First-principles data

The (010) facet of BaCu₂P₄ (space group Fddd) (5.0 Å film) was studied in PBEsol, where its EA equals 3.31 eV.

Si substituting for Al (next to 2 Al and 10 Ni) in Ni13Al3 (space group Amm2) (1 in 6) was studied in PBEsol, where its mean density of states in a window of roughly ±0.4 eV centred on EF equals 1.456 states/eV per atom, its electron spin polarization in an energy window around EF equals -7.24 % and its largest atomic spin magnetic moment equals 0.102 μ_B.

Within PET-OMat-S (machine-learned potential), a neutral Au vacancy (site 4 of 4) in Ba2Au5Ge3 (space group P-4m2) (30-atom cell, from the pure elements) is found to have a formation enthalpy of 0.71 eV.

Within PET-OMat-S+D3(BJ) (machine-learned potential), InGaS₂Se (space group Cm) is found to have an incompressibility of 32 GPa.

A Sb-on-S substitution (site 1 of 3) in Li₂B₂S₅ (space group Cmcm) (1 in 30) was studied in DD-RSH-CAM (remark: doubtful), where its calculated largest energy gap near the Fermi level equals 2.448 eV.

TaTi₂Fe (space group Ama2) was studied in r2SCAN, where its V/N equals 15.2 Å3/atom.

Within PBEsol, a neutral Se vacancy defect (next to 6 Sc) in CaSc₄Se₅ (space group C2/m) (30-atom cell, from the pure elements) is found to have a formation enthalpy of 3.99 eV.

Within r2SCAN, IrPt4Pd3 (space group I4/mmm) is found to have an a-axis lattice constant of 3.899 Å, a unit cell dimension c of 15.75 Å, a density of 17.92 g/cm3, an average nearest-neighbor distance ⟨dNN⟩ of 2.749 Å and a shortest interatomic distance d_min of 2.746 Å.